## Ca2Cl2Te (space group P-3m1, trigonal)
r²SCAN results
remark: doubtful
orientationally averaged effective hole mass (harmonic average): 0.644 m_0

## MoSi4TaTi2 (space group Pmm2, orthorhombic)
MS2 results
electronic DOS in a window of about ±0.4 eV centered on the Fermi energy: 0.502 states/eV per atom